{"compound": "a-InGaZnO4 obtained at a quenching rate of 3 K ps⁻¹", "system": "Ga atom (bonded to 5 O; 3.39 Å from the defect) at an O vacancy holding one H (charge +1; as H on metal; the missing O was bonded to 3 In; nearest metals In at 1.9 Å, In at 2.2 Å, In at 2.3 Å, Ga at 2.9 Å and Ga at 3.5 Å)", "method": "LAK on r2SCAN geometries", "remark": "such values missed their lab check; a learned potential made the glass", "⁷¹Ga quadrupole coupling C_Q (eQV_zz/h) [MHz]": 8.8}
{"compound": "amorphous In-Ga-Zn oxide (In:Ga:Zn = 4:1:1)", "system": "Ga atom (bonded to 5 O; 2.96 Å from the defect) at an O vacancy holding one H (charge -1; as H on metal; the missing O was bonded to 2 In and 2 Ga; nearest metals Ga at 1.8 Å, Ga at 2.2 Å, In at 2.3 Å, In at 2.3 Å and Ga at 3.4 Å)", "method": "LAK on r2SCAN geometries", "remark": "such values missed their lab check; a learned potential made the glass; the structure isn't a minimum in HSE06; it may ionize in a larger cell; metals trap two of the electrons, and in HSE06 such forms are almost never as stable as charge +1", "⁷¹Ga quadrupole coupling C_Q (eQV_zz/h) [MHz]": 24.1}
{"compound": "Ga-Zn-O in the amorphous phase (Ga:Zn at. ratio 1:2)", "system": "Ga atom (bonded to 4 O; 3.62 Å from the defect) at an O vacancy (charge +2; the missing O was bonded to 2 Ga and 2 Zn; nearest metals Ga at 2.1 Å, Zn at 2.4 Å, Zn at 2.8 Å, Ga at 3.0 Å and Zn at 3.4 Å)", "method": "r²SCAN", "remark": "such values missed their lab check; a learned potential made the glass; includes a lasting rearrangement of the glass", "⁷¹Ga quadrupole coupling C_Q (eQV_zz/h) [MHz]": 22.2, "asymmetry η_Q of the quadrupole coupling tensor": 0.19}
{"compound": "non-crystalline Ga2O3", "system": "Ga atom (bonded to 4 O; 3.67 Å from the defect) at interstitial H (charge -1; as a hydroxyl; nearest metals Ga at 2.4 Å, Ga at 2.4 Å, Ga at 2.8 Å, Ga at 3.0 Å and Ga at 3.3 Å)", "method": "r²SCAN", "remark": "such values missed their lab check; a learned potential made the glass; metals trap two of the electrons, and in HSE06 such forms are almost never as stable as charge +1; includes a lasting rearrangement of the glass", "⁷¹Ga quadrupole coupling C_Q (eQV_zz/h) [MHz]": -24.0, "asymmetry η_Q of the quadrupole coupling tensor": 0.57}